Task: estimate the r²SCAN result for SnMnLi2Se4 in I-4, no. 82 (+3% biaxial strain parallel to (110)) (remark: doubtful).
Answer: mh* (harmonic average over directions) 0.851 m_e

Task: estimate the SCAN result for HgZnSSe in P63mc.
Answer: mh* (harmonic average over directions) 0.168 m_e

Task: estimate the PBEsol+D3(BJ) result for Zn3SnS2Se2 in Cmm2, no. 35 (remark: doubtful: it relaxed to a cell whose proportions differ from the given one's by over 8%).
Answer: mh* (harmonic average over directions) 0.663 m_e, G_Hill 18.50 GPa, Hill Young's modulus EH 49.95 GPa, VRH Poisson's ratio 0.350 and speed of sound (longitudinal, polycrystalline) 3.937 km/s

Task: estimate the LDA result for Li2RbBrCl2 in Immm, no. 71 (ε = +1.6% along [010], all other strain components zero) (remark: doubtful).
Answer: mh* (harmonic average over directions) 1.246 m_e

Q: What does r²SCAN give for AlIn5P6 in Pm, no. 6 (+1.5% biaxial strain parallel to (010))?
A: The mh* (harmonic average over directions) is 0.203 m_e, the energy relative to the unstrained structure is 4.883 meV/atom and the mean biaxial stress (tension positive) is 2.095 GPa.

Q: What does r²SCAN give for spinel magnesium orthogermanate (remark: doubtful)?
A: The mh* (harmonic average over directions) is 0.953 m_e.

Q: What does HSE03 give for CdMn2O4 in Imma?
A: The mh* (harmonic average over directions) is 1.035 m_e, the G_Hill is 52.70 GPa, the Hill Young's modulus EH is 139.9 GPa, the largest on-site spin moment is 4.227 μ_B, the VRH Poisson's ratio is 0.327 and the speed of sound (longitudinal, polycrystalline) is 5.995 km/s.

Task: estimate the LDA result for rock-salt strontium monosulfide in Fm-3m, no. 225.
Answer: mh* (harmonic average over directions) 0.500 m_e

Task: estimate the PBEsol result for GaAlIn2Se6 in P1, no. 1 (+1.5% [001] uniaxial strain).
Answer: mh* (harmonic average over directions) 0.310 m_e, energy relative to the unstrained structure 0.914 meV/atom and tension-positive uniaxial stress 0.766 GPa

Task: estimate the BEEF-vdW result for InBiCl6 in R-3, no. 148 (remark: doubtful).
Answer: mh* (harmonic average over directions) 1.972 m_e

Q: What does rVV10 give for C2N2S2Se in Pnma, no. 62?
A: The mh* (harmonic average over directions) is 2.271 m_e.

Task: estimate the TPSS result for NbPbSrNaO6 in F-43m, no. 216 (remark: doubtful).
Answer: mh* (harmonic average over directions) 1.494 m_e

Task: estimate the r²SCAN result for TaAg2LiSe4 in I-4, no. 82 (-3% [100] uniaxial strain) (remark: doubtful).
Answer: mh* (harmonic average over directions) 0.899 m_e

Q: What does LDA give for Sb2TeO6 in Ccce, no. 68?
A: The mh* (harmonic average over directions) is 1.428 m_e.

Task: estimate the rVV10 result for C6H5FN2 in P-1, no. 2 (under 4 GPa pressure) (remark: doubtful).
Answer: mh* (harmonic average over directions) 3.654 m_e

Task: estimate the PBEsol result for Tl2BaSe2O8 in R-3m, no. 166 (+1.8% shear deformation between [0001] and [11-20]) (remark: doubtful).
Answer: mh* (harmonic average over directions) 2.255 m_e